Relaxed structures from a DFT study of these cases:
- solid Sc(C11H20NO2)3 (C11H20NO2 has SMILES COCCN=C(C)C=C([O-])C(C)(C)C); molecular crystal, hypothetical packing copied from the Er analogue
- gaseous Sc(C11H20NO2)3 (C11H20NO2 has SMILES COCCN=C(C)C=C([O-])C(C)(C)C); hypothetical packing copied from the Er analogue

They can include metastable forms, forms that only their symmetry keeps from distorting, and reference structures, such as a clean host or a free molecule. Many lattices were held, and may come from another functional.

The crystal (Sc(C11H20NO2)3), relaxed in rev-vdW-DF2 with the lattice free:
{"group": "P-1", "cell": {"a": 9.944, "b": 10.79, "c": 18.056, "alpha": 103.02, "beta": 97.03, "gamma": 108.31}, "sites": [["C", "2i", 0.0026, 0.1938, 0.3143], ["C", "2i", 0.0075, 0.7659, 0.044], ["C", "2i", 0.0105, 0.8716, 0.6193], ["C", "2i", 0.0141, 0.202, 0.8156], ["C", "2i", 0.0206, 0.3053, 0.8919], ["C", "2i", 0.0702, 0.7823, 0.4045], ["C", "2i", 0.0922, 0.6296, 0.1266], ["C", "2i", 0.0931, 0.4709, 0.7032], ["C", "2i", 0.1238, 0.8616, 0.7474], ["C", "2i", 0.1404, 0.8203, 0.814], ["C", "2i", 0.1414, 0.6878, 0.3647], ["C", "2i", 0.1623, 0.1194, 0.1547], ["C", "2i", 0.1681, 0.5632, 0.6566], ["C", "2i", 0.1723, 0.4157, 0.9183], ["C", "2i", 0.192, 0.5815, 0.5308], ["C", "2i", 0.23, 0.6759, 0.1108], ["C", "2i", 0.2437, 0.3345, 0.3792], ["C", "2i", 0.2566, 0.9983, 0.9399], ["C", "2i", 0.2804, 0.8885, 0.8774], ["C", "2i", 0.2966, 0.739, 0.3864], ["C", "2i", 0.3078, 0.7806, 0.9138], ["C", "2i", 0.3337, 0.6114, 0.1181], ["C", "2i", 0.3432, 0.2902, 0.123], ["C", "2i", 0.3528, 0.2675, 0.3575], ["C", "2i", 0.3829, 0.225, 0.6856], ["C", "2i", 0.3835, 0.0551, 0.32], ["C", "2i", 0.3882, 0.6762, 0.357], ["C", "2i", 0.3917, 0.3663, 0.5917], ["C", "2i", 0.3944, 0.1304, 0.5476], ["C", "2i", 0.4127, 0.9529, 0.8451], ["C", "2i", 0.422, 0.4419, 0.1478], ["C", "2i", 0.4463, 0.2597, 0.6158], ["C", "2i", 0.4676, 0.6665, 0.0862], ["H", "2i", 0.0026, 0.6941, 0.9887], ["H", "2i", 0.0028, 0.2046, 0.4359], ["H", "2i", 0.0171, 0.2717, 0.5699], ["H", "2i", 0.0228, 0.8251, 0.3624], ["H", "2i", 0.04, 0.2541, 0.7706], ["H", "2i", 0.0734, 0.0833, 0.3886], ["H", "2i", 0.0759, 0.1888, 0.9661], ["H", "2i", 0.0901, 0.0858, 0.0969], ["H", "2i", 0.0931, 0.1513, 0.8247], ["H", "2i", 0.0944, 0.8771, 0.2065], ["H", "2i", 0.0987, 0.1024, 0.1991], ["H", "2i", 0.1132, 0.8491, 0.06], ["H", "2i", 0.1177, 0.9508, 0.6304], ["H", "2i", 0.1291, 0.3826, 0.6953], ["H", "2i", 0.1327, 0.5288, 0.7651], ["H", "2i", 0.1402, 0.6559, 0.6671], ["H", "2i", 0.143, 0.5284, 0.4694], ["H", "2i", 0.1505, 0.868, 0.4502], ["H", "2i", 0.1595, 0.9539, 0.9622], ["H", "2i", 0.1701, 0.6778, 0.5457], ["H", "2i", 0.1774, 0.4956, 0.9699], ["H", "2i", 0.2021, 0.4636, 0.8721], ["H", "2i", 0.212, 0.3122, 0.4324], ["H", "2i", 0.2142, 0.9426, 0.7395], ["H", "2i", 0.2151, 0.7299, 0.9369], ["H", "2i", 0.2372, 0.0623, 0.154], ["H", "2i", 0.2427, 0.0801, 0.9162], ["H", "2i", 0.2523, 0.3693, 0.9336], ["H", "2i", 0.2573, 0.7592, 0.0843], ["H", "2i", 0.2635, 0.1853, 0.6699], ["H", "2i", 0.2726, 0.3269, 0.5745], ["H", "2i", 0.2752, 0.0939, 0.5303], ["H", "2i", 0.281, 0.2554, 0.0623], ["H", "2i", 0.2874, 0.5952, 0.6772], ["H", "2i", 0.3007, 0.4448, 0.3933], ["H", "2i", 0.3109, 0.6065, 0.5408], ["H", "2i", 0.3265, 0.7013, 0.8702], ["H", "2i", 0.3313, 0.947, 0.3165], ["H", "2i", 0.3451, 0.8367, 0.4304], ["H", "2i", 0.3505, 0.0438, 0.9894], ["H", "2i", 0.3856, 0.2877, 0.3036], ["H", "2i", 0.4013, 0.0648, 0.262], ["H", "2i", 0.405, 0.8287, 0.9611], ["H", "2i", 0.4052, 0.0375, 0.8224], ["H", "2i", 0.4179, 0.3159, 0.7356], ["H", "2i", 0.4184, 0.2342, 0.128], ["H", "2i", 0.419, 0.1473, 0.7035], ["H", "2i", 0.4245, 0.048, 0.5631], ["H", "2i", 0.4253, 0.4598, 0.64], ["H", "2i", 0.4265, 0.8761, 0.7978], ["H", "2i", 0.432, 0.3073, 0.8707], ["H", "2i", 0.4358, 0.3932, 0.5419], ["H", "2i", 0.4378, 0.1492, 0.4962], ["H", "2i", 0.4511, 0.3114, 0.405], ["H", "2i", 0.4681, 0.7576, 0.0689], ["H", "2i", 0.4702, 0.5909, 0.0343], ["H", "2i", 0.4869, 0.4715, 0.2076], ["H", "2i", 0.4884, 0.0063, 0.1086], ["H", "2i", 0.4906, 0.0961, 0.3605], ["H", "2i", 0.4981, 0.4673, 0.1092], ["N", "2i", 0.0653, 0.57, 0.3136], ["N", "2i", 0.1194, 0.2954, 0.315], ["N", "2i", 0.3141, 0.5071, 0.1475], ["O", "2i", 0.04, 0.7247, 0.8289], ["O", "2i", 0.0511, 0.5317, 0.1582], ["O", "2i", 0.1281, 0.4946, 0.5755], ["O", "2i", 0.2446, 0.2621, 0.1741], ["O", "2i", 0.2905, 0.1241, 0.3465], ["O", "2i", 0.342, 0.5597, 0.3043], ["Sc", "2i", 0.1513, 0.4363, 0.2253]]}

A free molecule (33 C, 60 H, 3 N, 6 O and 1 Sc atoms), relaxed in rev-vdW-DF2:
103
pbc="F F F"
H 3.865 -1.355 2.181
H -3.566 2.63 0.764
H 0.872 -0.235 -4.763
H 1.967 3.48 5.128
H 0.303 3.048 4.604
H 1.004 4.64 4.149
H -2.716 -3.201 4.65
H -3.136 -3.295 2.906
H -4.268 -2.507 4.064
H 4.35 1.662 0.885
H 4.771 0.586 2.236
H 3.716 2.006 2.509
H -3.619 2.449 2.883
H -2.032 2.318 3.669
H -3.113 0.911 3.646
H 0.223 -3.372 -4.274
H -0.254 -1.992 -5.284
H -1.43 -2.732 -4.17
H -4.074 -2.386 0.537
H -3.928 -0.89 -0.456
H -3.386 -0.892 1.263
H 4.494 -3.375 2.164
H 3.699 -4.845 2.76
H 3.388 -3.285 3.564
H 1.875 -4.034 -0.44
H 2.907 -5.246 0.372
H 3.599 -3.687 -0.161
H 0.252 -4.125 1.594
H 0.897 -3.87 3.236
H 1.335 -5.344 2.33
H -1.225 2.454 -3.053
H -1.588 3.942 -2.135
H -2.489 3.583 -3.635
H -2.858 0.523 -3.091
H -4.098 1.645 -3.73
H -4.447 0.67 -2.278
H -3.854 4.146 -0.919
H -5.012 2.786 -0.966
H -4.687 3.733 -2.436
H 1.765 3.123 -1.962
H 0.922 3.282 -3.525
H 2.617 3.815 -3.371
H 2.903 0.62 -5.321
H 1.551 1.779 -5.481
H 3.219 2.371 -5.319
H 4.153 0.405 -3.103
H 3.698 1.437 -1.723
H 4.486 2.16 -3.161
H 0.778 4.106 1.743
H -0.037 2.609 2.296
H -1.139 -2.152 2.356
H -0.673 -1.948 4.08
H 0.85 2.49 -0.006
H 2.499 2.768 0.563
H -0.852 0.538 3.807
H 0.414 -0.234 2.841
H -0.168 -3.385 -0.668
H -0.677 -3.778 -2.329
H -2.743 -2.341 -1.959
H -2.636 -3.732 -0.819
O 1.816 2.982 3.16
O -2.626 -1.39 3.605
O 0.88 -1.858 0.827
O -1.402 0.922 -1.066
O 1.338 0.595 -1.589
C 2.923 -1.065 1.722
C -2.747 1.939 0.578
C 0.763 -0.321 -3.685
C 2.756 0.341 1.494
C -2.167 1.329 1.736
C 0.079 -1.477 -3.212
C 2.028 -2.072 1.403
C -2.377 1.707 -0.738
C 1.425 0.596 -2.878
N 1.644 0.858 1.018
N -1.183 0.448 1.681
N -0.111 -1.734 -1.931
O -2.132 -1.872 -0.024
C 1.236 3.57 4.314
C -3.21 -2.666 3.815
C 3.966 1.197 1.81
C -2.772 1.774 3.057
C -0.374 -2.445 -4.292
C -3.46 -1.486 0.347
C 3.557 -3.766 2.588
C 2.706 -4.167 0.268
C 1.135 -4.264 2.234
C -2.031 3.133 -2.739
C -3.657 1.226 -2.811
C -4.224 3.308 -1.53
C 1.889 3.052 -3.051
C 2.515 1.593 -4.982
C 3.767 1.398 -2.819
C 0.942 3.046 2.032
C -1.244 -1.497 3.24
C 1.536 2.304 0.84
C -0.677 -0.119 2.938
C -0.716 -3.005 -1.545
C -2.154 -2.782 -1.129
C 2.366 -3.554 1.644
C -3.091 2.359 -1.932
C 2.385 1.651 -3.456
Sc 0.036 -0.257 -0.188

A free molecule (33 C, 60 H, 3 N, 6 O and 1 Sc atoms), relaxed in rev-vdW-DF2:
103
pbc="F F F"
H 2.541 2.957 2.691
H 0.224 -1.22 -4.254
H -1.923 -3.228 2.987
H 4.377 -2.739 -3.125
H 3.142 -1.463 -3.424
H 2.913 -2.642 -2.094
H -1.411 5.501 -2.873
H -2.551 4.18 -2.45
H -2.099 4.463 -4.169
H 4.461 0.114 1.586
H 4.203 1.374 2.82
H 4.674 1.83 1.176
H 1.144 0.512 -5.069
H 2.277 1.37 -4.004
H 0.713 2.111 -4.394
H -4.064 -0.828 3.523
H -3.96 -2.549 3.1
H -4.622 -1.382 1.931
H -3.558 1.72 -2.515
H -3.003 0.006 -2.535
H -1.832 1.341 -2.842
H -1.422 3.963 4.412
H -0.271 2.601 4.528
H -1.654 2.502 3.41
H -1.466 5.433 2.373
H -1.692 4.022 1.298
H -0.346 5.154 1.013
H 1.667 5.19 2.62
H 1.601 4.228 4.124
H 0.473 5.577 3.884
H -0.661 -3.83 -0.715
H 0.645 -4.123 -1.895
H -0.847 -5.102 -1.963
H -2.841 -2.752 -1.437
H -3.036 -4.062 -2.64
H -3.121 -2.359 -3.161
H 0.269 -3.504 -4.369
H -1.278 -2.767 -4.876
H -1.226 -4.468 -4.356
H 1.988 -3.31 0.865
H 0.833 -4.667 0.928
H 2.328 -4.728 1.899
H -0.363 -4.041 4.442
H -0.6 -5.045 2.982
H 0.902 -5.179 3.922
H 1.351 -2.146 4.43
H 2.341 -1.851 2.977
H 2.6 -3.331 3.953
H 3.088 0.382 -1.993
H 4.418 0.563 -0.813
H -0.921 3.224 -1.018
H 0.305 4.469 -1.441
H 1.994 -1.32 -0.539
H 3.323 -1.228 0.619
H 1.754 2.688 -2.428
H 1.464 2.533 -0.688
H -2.598 1.794 1.6
H -3.974 0.745 2.02
H -4.037 -0.046 -0.384
H -4.288 1.732 -0.234
O 4.43 -1.206 -1.79
O -0.647 3.561 -3.059
O -0.255 2.006 1.174
O -0.75 -1.352 -1.093
O 0.384 -1.392 1.477
C 1.923 2.347 2.036
C 0.09 -0.854 -3.239
C -1.533 -2.383 2.425
C 2.598 1.258 1.39
C 0.577 0.468 -2.983
C -2.451 -1.331 2.149
C 0.582 2.67 1.919
C -0.553 -1.681 -2.33
C -0.171 -2.34 2.155
N 1.997 0.45 0.548
N 0.484 1.065 -1.807
N -2.117 -0.228 1.502
O -2.398 1.137 -0.884
C 3.667 -2.051 -2.647
C -1.731 4.474 -3.134
C 4.064 1.121 1.76
C 1.21 1.154 -4.182
C -3.851 -1.533 2.703
C -2.718 1.041 -2.278
C -0.901 3.181 3.835
C -0.943 4.655 1.794
C 0.992 4.751 3.371
C -0.449 -4.094 -1.76
C -2.619 -3.056 -2.47
C -0.812 -3.465 -4.162
C 1.533 -4.062 1.525
C 0.139 -4.47 3.561
C 1.841 -2.631 3.569
C 3.675 -0.141 -1.214
C -0.116 3.483 -1.731
C 2.736 -0.63 -0.102
C 0.987 2.437 -1.675
C -3.098 0.841 1.36
C -3.562 0.908 -0.078
C -0.043 3.823 2.724
C -1.095 -3.068 -2.71
C 0.811 -3.389 2.707
Sc -0.252 0.154 0.227
